At the DD-r2SCAN level, interstitial Ta in diamond cubic Si (Fd-3m) (in its lowest form at each charge) shows an isotropic elastic dipole in charge state -1 with the Fermi level at the VBM (positive for lattice expansion) of 2.4 eV.